crystal	symmetry	functional	result	observed
ytterbium boride YbB6	Pm-3m, No. 221	r2SCAN meta-GGA	second-order elastic constant C11 466 GPa; second-order elastic constant C12 8.2 GPa; second-order elastic constant C44 42.2 GPa	C11 = 335 GPa (single crystal, 200 K, ultrasonic), C12 = 81 GPa (single crystal, 200 K, ultrasonic), C44 = 41 GPa (single crystal, 200 K, ultrasonic)
intermetallic BaMg8Zn4	I4/mmm, No. 139	r2SCAN meta-GGA	second-order elastic constant C11 98.4 GPa; second-order elastic constant C12 14.1 GPa; second-order elastic constant C13 20.1 GPa; second-order elastic constant C33 89.1 GPa; second-order elastic constant C44 22.5 GPa; second-order elastic constant C66 33.1 GPa	-
AuSb2Xe2F12	P-1, No. 2	r2SCAN+rVV10	second-order elastic constant C24 3.0 GPa; second-order elastic constant C25 1.8 GPa; second-order elastic constant C26 2.6 GPa; second-order elastic constant C34 -3.6 GPa; second-order elastic constant C35 -1.1 GPa; second-order elastic constant C36 -3.2 GPa	-
intermetallic Y6AgIn5	Cmmm, No. 65	r2SCAN meta-GGA	second-order elastic constant C44 49.4 GPa; second-order elastic constant C55 50.1 GPa; second-order elastic constant C66 9.0 GPa	-
Ba2GeO4	P2_1/m, No. 11	r2SCAN meta-GGA	second-order elastic constant C46 -5.9 GPa	-
ordered TiTe0.5S1.5	Pm, No. 6	r2SCAN+rVV10	second-order elastic constant C46 -2.5 GPa	-
C14H14Cu2I2N4	C2/c, No. 15	r2SCAN+rVV10	second-order elastic constant C44 6.1 GPa; second-order elastic constant C55 7.2 GPa; second-order elastic constant C66 10.6 GPa; second-order elastic constant C15 -2.5 GPa; second-order elastic constant C25 -2.2 GPa; second-order elastic constant C35 4.3 GPa	-
intermetallic La5Al3	I4/mcm, No. 140	r2SCAN meta-GGA	second-order elastic constant C11 76.6 GPa; second-order elastic constant C12 26.8 GPa; second-order elastic constant C13 25.7 GPa; second-order elastic constant C33 49.9 GPa; second-order elastic constant C44 12.5 GPa; second-order elastic constant C66 25.9 GPa	-